gaseous ZrH4 was studied in ωB97X-D3(BJ), where its dipole moment equals 0.00 D.
Within ωB97M-V without VV10//ωB97X-D3(BJ), gaseous Ti(CH2tBu)Cl3 (name: trichloro(neopentyl)titanium) is found to have a dipole moment of 2.48 D.
Within ωB97X-D3(BJ), gaseous GeCl3NHC(CH3)3 is found to have a dipole moment of 3.17 D.
gaseous W(CO)4(NMe3) (name: tetracarbonyl(trimethylamine)tungsten) was studied in ωB97M-V without VV10//ωB97X-D3(BJ), where its dipole moment equals 8.90 D.
Within rev-vdW-DF2, gaseous MoSn(tBu)2(C5H5)(Me)(CO)3 (from the crystal structure (C2/c, Z = 4, primitive cell)) is found to have a dipole moment of 4.16 D, a mean Mo-C bond length of 2.215 Å, a mean Sn-C bond length of 2.227 Å and a mean Mo-Sn bond length of 2.920 Å.
Within ωB97X-D3(BJ), gaseous SiH2ClOC(CH3)(O) is found to have a dipole moment of 1.88 D.
Within ωB97X-D3(BJ), gaseous Rh(CH3CH(CH3)O)(cod) (cod: 1,5-cyclooctadiene) is found to have a dipole moment of 2.11 D.
Within rev-vdW-DF2, gaseous LaC14H19O, the monomer of La2(OtBu)2(C5H5)4 (derived from a hypothetical crystal (space group P21/c, 2 formula units per primitive cell) with the packing of the Er analogue) is found to have a dipole moment of 1.58 D.
Within ωB97X-D3(BJ), gaseous Nb(N(CH3)2)(CH3)2Cl2 is found to have a dipole moment of 3.28 D.
gaseous Al(CH3N(CH3)NH)(CH3)Cl was studied in ωB97X-D3(BJ), where its dipole moment equals 3.79 D.
gaseous CoCp(CO)(NCMe) (name: (acetonitrile)(carbonyl)(cyclopentadienyl)cobalt) was studied in ωB97M-V without VV10//ωB97X-D3(BJ) (remark: a ground state's spin is unsure), where its dipole moment equals 5.98 D.
Within ωB97X-D3(BJ), gaseous Hf((CH3)3CNH)Cl3 is found to have a dipole moment of 3.71 D.
gaseous RuH(CH3)CpBr(CO) was studied in ωB97X-D3(BJ) (remark: a species has a lower, rearranged form), where its dipole moment equals 5.98 D.
gaseous V(HCOO)Cl3 was studied in ωB97X-D3(BJ), where its dipole moment equals 2.78 D.
Within ωB97X-D3(BJ), gaseous Ni(SiCl3)Cp (remark: a ground state's spin is unsure) is found to have a dipole moment of 5.58 D.
Within rev-vdW-DF2, gaseous Cu3(C4H2F3N2)3 (C4H2F3N2 has SMILES FC(F)(F)c1cc[n-]n1) (from the crystal structure (P21/c, Z = 8, primitive cell)) is found to have a dipole moment of 5.16 D and a mean Cu-N bond length of 1.844 Å.